SevenNet-0 (machine-learned potential) gives Ag2 Fe4 Pt3 in #12 (remark: without LO-TO splitting) a highest zone-center phonon frequency of 242 cm-1.

DFT-HSE06 gives Al6 As5 N1 in #146 an elastic constant C33 of 183.2 GPa, an elastic constant C44 of 40.42 GPa, a Poisson's ratio (Hill average) of 0.263, a Vickers hardness (empirical estimate) of 7.429 GPa, a longitudinal speed of sound in a polycrystal of 6.340 km/s and a transverse speed of sound in a polycrystal of 3.597 km/s.